DD-RSH-CAM gives As in an interstitial position (Asᵢ) in zinc-blende Ge₀.₅Si₀.₅ an As–Ge nearest-neighbour bond length for charge +1 of 2.43 Å, an As–Ge nearest-neighbour bond length for charge 0 of 2.34 Å and an As–Si nearest-neighbour bond length for charge -1 of 2.22 Å.